monoclinic HfO2 (space group P21/c), La on Hf's site next to Zr on Hf's site, charge 0, spin 1/2, about C1 symmetry, nucleus: Hf with 7 O at 2.02 to 2.46 Å, 2.04 Å from the atom with the most spin | r2SCAN on HSE06 geometries | net spin within the atom's Voronoi cell -0.013 electrons
bare Mo(110), band of the antisymmetric Si-C stretch of CH3 bonded to Mo and Si (one mode per cell) at the reacting site before the step Cl* + SiMe3* → SiMe3Cl (earlier: SiMe3Cl dissociates at its bond to Cl), 1.1 nm² cell | rev-vdW-DF2 (remark: such values missed their lab check in r2SCAN+rVV10) | harmonic vibrational frequency 628 cm-1
gas-phase dissociative electron attachment e⁻ + AsMe2(NiPr2) → AsMe2 + NiPr2⁻ | ωB97M-V//ωB97X-D3(BJ) (remark: not checked against measurements) | thermochemical reaction threshold ΔE(0 K) 1.62 eV
surface reaction WOCl4(ad) → WOCl3(ad) + Cl(ad) on the Si termination of tetragonal WSi2(112) in the presence of preadsorbed Si (14.5 atoms per nm²), 1.24 nm² cell | optB88-vdW//rev-vdW-DF2 (remark: the same calculation in rev-vdW-DF2 missed its lab check on clean surfaces' barriers; the surface itself rearranges; the layer rearranges into a lower form than its reference; the search may have missed a lower arrangement of the layer; the barrier may be too low, as DFT didn't follow the whole path) | forward activation barrier from the adsorbed reactant 0.04 eV | reverse reaction barrier with respect to separately adsorbed products 1.39 eV
β-Si3N4(0001) covered with NH2 (6.0 nm⁻²) and NH (6.0 nm⁻²), one impact of a neutral 25 eV Ar atom, incident along the normal, aimed at a point 0.1 Å from the highest Si atom, on a line that passes 0.52 Å from H 0.9 Å above the top and 0.98 Å from N at the top, slab at 0 K, depths below the host's highest atom, negative above it | r2SCAN molecular dynamics (remark: one trajectory, not a mean) | projectile nearest-neighbour distance after 1.2 fs 2.97 Å | projectile nearest-neighbour distance after 7.1 fs 2.33 Å | projectile nearest-neighbour distance after 13 fs 1.75 Å | projectile nearest-neighbour distance after 19 fs 1.41 Å | projectile nearest-neighbour distance after 25.7 fs 1.98 Å | projectile nearest-neighbour distance after 34 fs 2.08 Å
interstitial H near the interface of ZrO2/SiO2 on Si(001), 0.7 Å into the amorphous SiO2 from interface 2, the first interface of SiO2 with ZrO2, bonded to 1 O at charge +1, bonded to 1 Si at charge -1, Fermi level at the VBM of Si, against H2 molecules | HSE06 (remark: one site in one model; not checked against measurements) | defect formation energy in charge state +1 -0.50 eV
P42/nmc tetragonal polymorph of HfO2 with 3.12% of the anion sites substituted by N and 3.12% by H, stress-free, Hf32O60N2H2 cell | r2SCAN+rVV10 (remark: this method missed its lab check) | energy referenced to the polar Pca21 structure 70.8 meV per formula unit
α-Al2O3 (space group R-3c), Zn_Al–Zn_Al pair, charge +1, spin 3/2, about C1 symmetry, nucleus: O with 3 Al at 1.85 to 1.97 Å and 1 Zn at 2.07 Å, 2.69 Å from the atom with the most spin | r2SCAN on HSE06 geometries (remark: the ground state is unsure; in a test radical the isotropic part was over 25% off the all-electron value) | ¹⁷O isotropic hyperfine coupling constant -10.8 MHz | axial component of the ¹⁷O hyperfine tensor, (A∥ − A_iso)/2 -10.5 MHz